Simulation summary

Compound	Space group	Case	Functional	Remark	Surface energy σ [J/m2]
CrMoV₂ (110) surface	P4/mmm	d_slab = 4.2 Å	GGA-PBEsol	-	3.0
CoV₅ (010) surface	Cmmm	d_slab = 12.2 Å	PET-OMat-S (machine-learned potential)	-	2.9
La3Rh4Ga2	C2/m	(010) surface, 6.3 Å film	r²SCAN	-	1.2
NbCoGe	F-43m	(110) surface, 6.0 Å film	HSE	doubtful: it includes the strain energy of another functional's geometry	2.8
RuTiP (10-10) surface	P-62m	d_slab = 10.7 Å	r²SCAN	-	2.5
Cs4TlCl5	I4	(110) surface, 15.1 Å film	r²SCAN	-	0.2
Au5Ag2	C2/c	(110) surface, 9.3 Å film	HISS	doubtful: it includes the strain energy of another functional's geometry	1.0
TaO2	I41/a	(110) surface, 10.2 Å film	HSE	doubtful: it includes the strain energy of another functional's geometry	1.0
MoTa (100) surface	P4/nmm	d_slab = 9.6 Å	SevenNet-l3i5 (machine-learned potential)	-	2.7
RuRh3Co2	P3m1	(11-20) surface, 4.0 Å film	r²SCAN	-	2.5
ZnLaCa (100) surface	I4mm	d_slab = 3.6 Å	r²SCAN	-	0.9
Ni₆Pd (11-20) surface	R-3m	d_slab = 6.3 Å	DFT-LDA	doubtful: it includes the strain energy of another functional's geometry	2.8
Ti2IrGe2	C2/m	(100) surface, 8.7 Å film	HSE	doubtful: it includes the strain energy of another functional's geometry	1.9
Zn₂KRbP₂ (11-20) surface	P-3m1	d_slab = 10.1 Å	MACE-MPA-0+D3(BJ) (machine-learned potential)	-	0.7
InAu₂La₃Mg₃ (10-10) surface	P-62m	d_slab = 6.5 Å	r²SCAN+SOC	doubtful: it includes the strain energy of another functional's geometry	1.0
VNb₂TaN₄ (11-20) surface	P-6m2	d_slab = 5.8 Å	MACE-MPA-0 (machine-learned potential)	-	2.2
ordered Ta₀.₂Nb₀.₈Mo (110) surface	P4/mmm	d_slab = 9.0 Å	SevenNet-l3i5 (machine-learned potential)	-	2.3
In4Bi	C2/m	(001) surface, 5.5 Å film	DFT-LDA	doubtful: it includes the strain energy of another functional's geometry	0.5
Y2ScCu3	P4/mmm	(101) surface, 12.7 Å film	r²SCAN+D3(BJ)-ATM	-	1.7
NbTiCAs (11-20) surface	P-6m2	d_slab = 6.5 Å	GGA-PBEsol	-	2.5
Zn₂Ni₃W (110) surface	P4/mmm	d_slab = 5.6 Å	HSE12s	doubtful: it includes the strain energy of another functional's geometry	2.2
La6Sn3O2	I4/mmm	(101) surface, 9.5 Å film	WC	doubtful: it includes the strain energy of another functional's geometry	0.8
Mo₃TaTi₂ (11-20) surface	P3m1	d_slab = 9.1 Å	SevenNet-l3i5 (machine-learned potential)	-	2.0
Zr₂HfCN₂ (001) surface	I4/mmm	d_slab = 13.8 Å	DFT-LDA	doubtful: it includes the strain energy of another functional's geometry	1.6
CuSnSb	P3m1	(11-20) surface, 4.0 Å film	SevenNet-l3i5 (machine-learned potential)	-	0.2
W₃V₄Ti₂ (10-10) surface	P-3m1	d_slab = 11.3 Å	HSEsol	doubtful: it includes the strain energy of another functional's geometry	3.2
ordered In₀.₅Ga₀.₅O (11-20) surface	R-3m	d_slab = 4.5 Å	r²SCAN+D3(BJ)-ATM	doubtful: it includes the strain energy of another functional's geometry	1.5
Sc4C2F	R-3m	(11-20) surface, 8.2 Å film	r²SCAN	-	1.8
Sn₂Sc₆N (111) surface	Fm-3m	d_slab = 15.4 Å	HSE	doubtful: it includes the strain energy of another functional's geometry	1.1
Sc5Sb4Te	I4/m	(001) surface, 8.7 Å film	PET-OMat-S (machine-learned potential)	-	0.5
Ba2Cu3O5	Cmmm	(100) surface, 4.0 Å film	optPBE-vdW	doubtful: it includes the strain energy of another functional's geometry	0.8
AlPtHf (10-10) surface	P-62m	d_slab = 6.1 Å	GGA-PBEsol	-	2.3